Task: estimate the DFT-r2SCAN result for Fe5Pt4Au (space group P4/mmm).
Answer: principal EFG component Vzz at the Au site 0.91 ×10²¹ V/m², EFG asymmetry parameter η at the Au site 0.00, magnitude of CQ(Au) 12.1 MHz and highest zero-field quadrupole resonance frequency of the Au nuclei 6.04 MHz

Q: What does r2SCAN+rVV10 and r2SCAN give for ZrSnTe4 (space group Cmc21)?
A: The polaron-renormalised hole mass is 0.44 m_0.

Task: estimate the DFT-r2SCAN result for La2Pt3AuAs4 (space group P-4m2).
Answer: principal EFG component Vzz at the Au site -5.01 ×10²¹ V/m² and EFG asymmetry parameter η at the Au site 0.00

Task: estimate the DFT-HSE06 result for Y3CoAlS7 (space group P63).
Answer: calculated bandgap 2.49 eV

Q: What does DFT-r2SCAN give for Ga2Se2S (space group Cc)?
A: The square root of the a-axis mean-square displacement of Ga at 298 K is 0.106 Å, the rms displacement u_rms of Ga along [010] at T = 298 K is 0.104 Å, the root-mean-square displacement of gallium along the c axis at 298 K is 0.100 Å, the square root of the a-axis mean-square displacement of Se at 298 K is 0.103 Å, the rms displacement u_rms of Se along [010] at T = 298 K is 0.102 Å and the root-mean-square displacement of selenium along the c axis at 298 K is 0.093 Å.

Task: estimate the DFT-r2SCAN result for KSn4(PO4)3 (space group R3c).
Answer: root-mean-square displacement of potassium along the c axis at 298 K 0.132 Å, rms thermal displacement of K atoms normal to the c axis at 298 K 0.122 Å, root-mean-square displacement of tin along the c axis at 298 K 0.134 Å, rms thermal displacement of Sn atoms normal to the c axis at 298 K 0.129 Å, root-mean-square displacement of phosphorus along the c axis at 298 K 0.111 Å and rms thermal displacement of P atoms normal to the c axis at 298 K 0.109 Å

Q: What does DFT-r2SCAN give for Au-197 Mossbauer data on Pd2AuZn5 (space group I4/mmm)?
A: The Au quadrupole splitting is 0.16 mm/s, the principal EFG component Vzz at the Au site is 1.55 ×10²¹ V/m² and the EFG asymmetry parameter η at the Au site is 0.00.

Task: estimate the DFT-r2SCAN result for Ti2PdPt2 (space group P4/mbm).
Answer: principal EFG component Vzz at the Pd site 1.99 ×10²¹ V/m²

Task: estimate the DFT-r2SCAN result for Ir-193 Mossbauer data on Y2FeIrGa4 (space group Amm2).
Answer: Ir quadrupole splitting 2.24 mm/s, principal EFG component Vzz at the Ir site 13.6 ×10²¹ V/m² and EFG asymmetry parameter η at the Ir site 0.63

Q: What does DFT-HSE06 give for tellurium on the tungsten site in 2H-WTe2?
A: The donor level (+/0) above Ev is 0.27 eV, the donor level (+/0) below Ec is 0.97 eV, the acceptor level (0/−) above Ev is 0.77 eV, the acceptor level (0/−) below Ec is 0.47 eV, the double acceptor level (−/2−) above Ev is 0.88 eV and the double acceptor level (−/2−) below Ec is 0.36 eV.

Q: What does r2SCAN+SOC give for Nb2FeP (space group P21/m)?
A: The m_orb(Fe) for M ∥ [−0.65 −0.23 1] is 0.062 μB and the m_orb(Fe) for M ∥ [1 −0.17 0.48] is 0.055 μB.

Q: What does DFT-r2SCAN give for amorphous Ba0.7Al0.3O1.15 in contact with GaN (remark: a learned potential made the glass)?
A: The density of the insulating layer is 4.725 g/cc and the gate dielectric optical permittivity ε_opt is 3.229.

Q: What does DFT-r2SCAN give for Au-197 Mossbauer data on Ba2NiAuN (space group P4/mmm)?
A: The Au quadrupole splitting is -0.89 mm/s, the principal EFG component Vzz at the Au site is -8.37 ×10²¹ V/m² and the EFG asymmetry parameter η at the Au site is 0.00.

Task: estimate the DFT-HSE06 result for electrons in beta-GeSe2 (space group P21/c).
Answer: Seebeck coefficient α for a doping density of 1e+21/cm³ at 300 K -25 uV/K

Task: estimate the r2SCAN+rVV10 with HSE06 band edges result for the cubic ErNiSb (110)/rhombohedral BiAlO3 (11-20) interface (remark: 4f levels left out).
Answer: barrier height for electrons going from BiAlO3 to ErNiSb -0.39 eV

Task: estimate the r2SCAN+SOC result for TiFeCo2 (space group P4/mmm).
Answer: orbital moment of Ti for c-axis magnetisation -0.013 μB, orbital moment of Fe for c-axis magnetisation 0.050 μB, local orbital moment on Ti for spin quantisation along the a axis -0.016 μB and local orbital moment on Fe for spin quantisation along the a axis 0.051 μB

Task: estimate the r2SCAN+U+rVV10 result for MnMoTeO6 (space group P21212) (at 300 K).
Answer: b-axis lattice thermal conductivity 3.1 W/m-K

Task: estimate the r2SCAN+U+rVV10 result for Rb2MnBrCl5 (space group I4mm).
Answer: antiferromagnetic transition temperature 11 K, mean-field critical temperature 16 K, spin-wave bandwidth 3.4 meV, maximum spin wave speed c_max 2.5 km s⁻¹ and minimum spin-wave velocity 1.2 km s⁻¹

Task: estimate the r2SCAN+rVV10 result for I41md TaAs(001) on Pnma NiSi(001) (remark: the work of separation and contact potential missed their lab checks).
Answer: W_sep 2.14 J/m² and work function difference (TaAs minus NiSi) -0.30 eV

Q: What does DFT-r2SCAN give for Ir-193 Mossbauer data on Sr7YbIr2O12 (space group R32)?
A: The Ir quadrupole splitting is -0.34 mm/s, the principal EFG component Vzz at the Ir site is -2.19 ×10²¹ V/m² and the EFG asymmetry parameter η at the Ir site is 0.00.

Task: estimate the r2SCAN+SOC result for Sc2CoNi (space group P4/mmm).
Answer: orbital moment of Sc for c-axis magnetisation -0.006 μB and local orbital moment on Sc for spin quantisation along the a axis -0.006 μB

Q: What does r2SCAN+SOC give for NbMn4P2 (space group P42/mnm)?
A: The magnetocrystalline anisotropy K is 0.46 MJ/m³ and the magnetocrystalline anisotropy energy is 0.062 meV per magnetic atom.

Task: estimate the r2SCAN+rVV10 result for HgZn2Cl6 (space group C2/c).
Answer: principal EFG component Vzz at the Hg site 20.6 ×10²¹ V/m², EFG asymmetry parameter η at the Hg site 0.56, magnitude of CQ(Hg) 193 MHz and highest zero-field quadrupole resonance frequency of the Hg nuclei 101 MHz

Task: estimate the GW (G₀W₀@r2SCAN) result for SrCeN2 (space group R-3m).
Answer: calculated bandgap 1.87 eV